Computed values

| Formula | Space group | Case | Functional | Magnetic ordering temperature T<sub>ord</sub> in the mean-field approximation (energy-mapping method, HSE06) [K] | Curie-Weiss temperature from HSE06 energy mapping [K] | Magnon bandwidth from HSE06 energy mapping [meV] |
|---|---|---|---|---|---|---|
| GdIBr | P63mc | transition: either | HSE06 fit to orders | 772 | 772 | 79 |